First-principles data

In2Ga2SeTe3 (P3m1, no. 156), V_{Te}^0 center (site 1 of 3), 32-atom cell, chemical potentials of the pure elements
functional: rVV10
E_form: 1.64 eV

TaSn2SSe5 (Cm), neutral Se vacancy (site 3 of 5), 27-atom cell, from the pure elements
functional: SevenNet-0 (machine-learned potential)
remark: doubtful: it includes the strain energy of another functional's geometry
E_form: 0.94 eV

MoPd2 (Cmcm, no. 63)
functional: HSE
computed band gap: 0.00 eV

Nb2Cr3Si (P6_3/mmc, no. 194)
functional: PET-OMat-S (machine-learned potential)
second-order elastic constant C44: 96.93 GPa
polycrystalline Poisson's ratio ν (Hill average): 0.295

LaY2Sc2, (101) film, about 12 Å thick (on the ordered crystal's own axes), with Lu for the outermost Sc
functional: HSE
computed band gap: 0.00 eV

Mn6Fe5Ge (Cmmm, no. 65)
functional: optPBE-vdW
remark: doubtful: it includes the strain energy of another functional's geometry
formation enthalpy: 0.07 eV atom⁻¹

MoNiB2, (001) film, about 13 Å thick (on the ordered crystal's own axes), with Ir for the outermost Ni
functional: GGA-PBEsol
mean nearest-neighbour distance: 1.978 Å
vertical distance between the top and bottom atoms: 12.74 Å
first-neighbor distance from a substitutional site to the film's host atoms: 2.095 Å

Ir3InB (Pm-3m), neutral B vacancy, 40-atom cell
functional: r²SCAN
average displacement of first-nearest-neighbor atoms away from the defect site: -0.068 Å
maximum host-atom displacement: 0.068 Å